Calculated properties

Q: What does r²SCAN-D4//ωB97X-D3(BJ) give for the product complex of the gas-phase abstraction Si(CH3)3(N(CH3)2) + F → Si(CH3)3(N(CH2)(CH3)) + HF (doublet) (remark: not checked against measurements)?
A: The enthalpy at 298 K relative to the separated reactants is -237.3 kJ/mol.

Task: estimate the HSE06 on r²SCAN geometries result for an O atom (bonded to 3 In and 1 Ga; 3.01 Å from the defect) at an O vacancy with one H 3.6 Å away (charge -1; as H on metal; the missing O was bonded to 2 In and 1 Ga; the metals nearest to the vacant site are Zn at 1.5 Å, In at 1.9 Å, Zn at 2.1 Å, Zn at 2.6 Å and Ga at 3.0 Å) in amorphous InGaZnO4 (cooled at 270 K/ps) (remark: such values missed their lab check; a learned potential made the glass; metals trap two of the electrons, and in HSE06 such forms are almost never as stable as charge +1; includes a lasting rearrangement of the glass).
Answer: quadrupole coupling C_Q of ¹⁷O 2.15 MHz

Task: estimate the hybrid DFT (HSE06) result for Al on Hf's site near the interface of amorphous HfO2 on amorphous Al2O3 (5.5 Å into the amorphous HfO2 from interface 2, at a site bonded to 6 O) (remark: one site in one model; a metastable level; the glass itself may hold the carrier; this method missed its lab check).
Answer: transition level above valence band of amorphous HfO2 (0/-1) 0.81 eV, transition level below conduction band of amorphous HfO2 (0/-1) 4.74 eV, transition level above valence band of amorphous Al2O3 (0/-1) 0.55 eV and transition level below conduction band of amorphous Al2O3 (0/-1) 4.89 eV

Q: What does DFT (r2SCAN) give for Se substituting for O in beta-Ga2O3 (3-fold Ga-coordinated O site, mean distance 1.91 Å, total magnetic moment 0 μB for q = +2 and 1 μB for q = +1) (remark: a lower electronic state was found; one charge is never the lowest (negative U); one vibration describes it poorly; from an extrapolated curve; such values missed their lab check)?
A: The Huang Rhys factor (charge +1, from the geometry of charge +2) is 63.

Q: What does r²SCAN with HSE06 band edges give for Se substituting for O in hafnon (HfSiO4) (remark: a further charge may be stable)?
A: The highest stable charge is 6 e and the lowest stable charge is -2 e.

Task: estimate the ωB97M(2) with measured sublimation enthalpies result for the reaction WOCl4(g) + 2 H2(g) → W(s) + 1/2 O2(g) + 4 HCl(g) (remark: the same calculation in ωB97M-V missed its lab check).
Answer: reaction enthalpy at 298 K 3.44 eV

Task: estimate the optB88-vdW//rev-vdW-DF2 result for MoBr4(ads) on NH-precovered Mo(110) with a NH areal density of 10.7 × 10^14 cm⁻² (supercell area of 1.12 nm²) (remark: the same calculation in rev-vdW-DF2 missed its lab check on clean surfaces; an adsorbed state may be short-lived; it may split as it lands; the clean surface was searched harder than the layer).
Answer: change in adsorption energy from the clean surface (positive if weaker) 3.15 eV

Task: estimate the PBE0-D3(BJ)/SMD//B3LYP-D4 with no outer waters result for the aqueous equilibrium [Ga(C2H3O2)2(H2O)4]⁺ + C2H3O2⁻ ⇌ [Ga(C2H3O2)3(H2O)3] + H2O (ligand, in any protonation state: acetate) (remark: the same calculation in ωB97M-V/SMD missed its lab check; the method's mean absolute error on like measurements is 10.0 log units).
Answer: log10 of the binding constant at 25 °C 9.8

Q: What does r²SCAN+rVV10 on rev-vdW-DF2 geometries give for an ordered monolayer of the amine C18H39N (R-NH2 → RNH2*, R = octadecyl) on bare tetragonal SrTiO3(001), TiO2-ended (coverage 4.95 molecules nm⁻², 3 per surface cell) (remark: this kind of calculation missed its lab check; such changes were mostly too negative)?
A: The change in work function on coating (the step in the vacuum level, with no band bending) is -2.67 eV.

Q: What does r²SCAN molecular dynamics give for the recoil ejection of F from the surface of pristine Ge(100) in the p(2×2) buckled-dimer reconstruction after an uptake of 12.5 F atoms nm⁻² (outermost F atom with 1 F-Ge bond to the surface, 5.395 eV recoil along the outward surface normal, 1.28 nm² cell, 0 K, single trajectory)?
A: The force pulling the F back (at 7.74 fs) is 3.99 eV/Å, the force pulling the F back (at 17.82 fs) is 2.74 eV/Å, the force pulling the F back (at 31.9 fs) is 1.09 eV/Å, the force pulling the F back (at 47.17 fs) is 0.46 eV/Å and the force pulling the F back (at 70.05 fs) is 0.14 eV/Å.

Task: estimate the binary-encounter-Bethe (BEB) theory on G0W0 levels//ωB97X-D3(BJ) result for gaseous NbO(OH)3 (name: trihydroxooxoniobium) (remark: not checked against measurements).
Answer: total electron-impact ionization cross section at 100 eV 12.1 Å², total electron-impact ionization cross section at 200 eV 10.3 Å², total electron-impact ionization cross section at 500 eV 6.43 Å² and total electron-impact ionization cross section at 1000 eV 3.99 Å²

Task: estimate the DFT (r2SCAN) result for Ga substituting for Si paired with O substituting for C in 4H-SiC (space group P6_3mc) (4H polytype, charge 0, C1 symmetry, atom: the defect's O, with 2 Si and 1 Ga as neighbours).
Answer: single-atom (Einstein) wavenumber (stiffest axis, with all other atoms held) 580 cm-1, single-atom (Einstein) wavenumber (middle axis, with all other atoms held) 431 cm-1 and single-atom (Einstein) wavenumber (softest axis, with all other atoms held) 293 cm-1

Q: What does RPBE//rev-vdW-DF2 give for the reaction Si2H6* → SiH3SiH2* + H* on Si-terminated PtSi(011) (axes b < a < c) precovered with 3.8 CH2CHCH2 per nm² (supercell area of 1.58 nm²) (remark: the saddle has no imaginary mode on a rigid slab; the barrier may be too low, as DFT didn't follow the whole path; the reactant is unbound in this method, so this means little)?
A: The activation barrier from the adsorbed reactant is 1.13 eV.

Q: What does hybrid DFT (HSE06) give for As on Nb's site in B-Nb2O5 (space group C2/c)?
A: The distance from the As atom to its nearest neighbour, O (charge +2) is 1.66 Å and the displacement of the As atom from the lattice site (charge +2) is 0.83 Å.

Q: What does hybrid DFT (HSE06) give for Ga substituting for Si paired with a Cu interstitial in low quartz (SiO2) (charge -1, spin 1/2, about C1 symmetry, nucleus: Ga with 4 O at 1.77 to 1.85 Å, part of the defect, 2.82 Å from the atom with the most spin) (remark: this charge is never the stable one; the isotropic part lacks core polarization)?
A: The isotropic ⁶⁹Ga hyperfine coupling a is 7.04 MHz and the axial ⁶⁹Ga hyperfine coupling b (A∥ = a + 2b) is 0.27 MHz.

Task: estimate the binary-encounter-Bethe (BEB) theory on G0W0 levels//ωB97X-D3(BJ) result for gaseous Mg(NEt2)(OH) (name: (diethylamido)(hydroxo)magnesium) (remark: this method missed its lab check).
Answer: peak total electron-impact ionization cross section 19.5 Å²